Simulation summary

Crystal  Theory  Theoretical density [g/cm3]  ⟨d$_{NN}$⟩ [Å]  a [Å]  Shortest interatomic distance involving Mg [Å]  experiment
bcc magnesium metal  DFT (PBEsol)  1.799  3.077  3.553  3.077  Mg (HCP, P63/mmc): density = 1.74 g/cm³ (298 K)